First-principles data

half-Heusler LiCdP in F-43m | BEEF-vdW | calculated smallest direct band-gap energy E_g,dir 0.66 eV; vs expt.: band gap = 1.3 eV (half-Heusler)